Simulation summary

- RbZnP3O9 (space group R3): DD-r2SCANH with spin-orbit coupling calculated energy band gap 9.94 eV
- Rb2Ac2SeS3 (space group Pm, no. 6): HSE06 with spin-orbit coupling calculated energy band gap 3.40 eV